With r2SCAN, we obtain for C substituting for Si at the metastable form of the coincidence interface of Si-terminated NiSi2(111) with N-terminated TiN(111) (0.88 nm² of interface per solute atom, surface cell ratio 7:12, relative rotation 10.9°, residual TiN strain -2.8% / -2.8%) (remark: not checked against measurements; an idealized interface, with no sites tried inside the TiN; the clean interface may be only metastable; the solute relaxes over 1 Å off that site) a segregation energy from its most stable form, off the lattice sites beside an empty Si site, in bulk NiSi2 (negative if bound) (most stable site) of -2.01 eV.